First-principles data

1. triclinic ordered Sn₀.₂₅Ge₀.₂₅Si₀.₅O₂ (P1, #1): DFT-LDA (remark: doubtful: it includes the strain energy of another functional's geometry) mixing enthalpy with respect to P21 GeSiO₄ and P21 SnSiO₄ 2.328 meV atom⁻¹